Computed values

Task: estimate the rev-vdW-DF2 result for Ti3PtS6Se2 [P3m1, No. 156].
Answer: heat of formation -1.14 eV per atom

Q: What does GGA-PBEsol give for NiTi2Te4 [C2/m, No. 12]?
A: The heat of formation is -0.61 eV per atom.

Task: estimate the r²SCAN result for cristobalite silicon dioxide [P4_12_12, No. 92].
Answer: heat of formation -3.05 eV per atom
Experiment gives SiO2 (P41212) a formation enthalpy of -909.5 kJ/mol (α-cristobalite, 298 K).

Q: What does GGA-PBEsol give for Pd4AuIn [C2/m, No. 12]?
A: The heat of formation is -0.32 eV per atom.

Task: estimate the SCAN result for IrSnSe4 [P2/m, No. 10] (remark: doubtful: it includes the strain energy of another functional's geometry).
Answer: heat of formation -0.35 eV per atom

Q: What does MACE-MPA-0 (machine-learned potential) give for NbCo [P2/m]?
A: The heat of formation is -0.08 eV per atom.

Task: estimate the r2SCAN+D3(BJ)-ATM result for Sr2Ir [I4/mcm, No. 140].
Answer: heat of formation -0.11 eV per atom

Task: estimate the HSE result for SrInN [P4/nmm] (remark: doubtful: it includes the strain energy of another functional's geometry).
Answer: heat of formation -0.45 eV per atom